DFT results

cubic USi₃ (uranium trisilicide) [Pm3̄m, #221], (1 1 1) face, t_film = 11.5 Å
functional: HSEsol
remark: doubtful: it includes the strain energy of another functional's geometry
surface energy per unit area: 1.72 J/m2